First-principles data

Task: estimate the r2SCAN result for tetragonal Au$_{2}$BaO$_{4}$ (space group I4$_{1}$/a).
Answer: mean Bader charge (Ba) 1.64 e, mean Bader charge (Au) 1.14 e and mean Bader charge (O) -0.98 e